Calculated properties

Zr in the Σ5 (001) twist grain boundary of FCC Rh (substitutional at the most open Rh site, one solute per 0.72 nm²) was studied in r²SCAN (remark: this method missed its lab check), where its E_seg relative to a substitutional site in bulk Rh (negative if bound) equals -0.54 eV.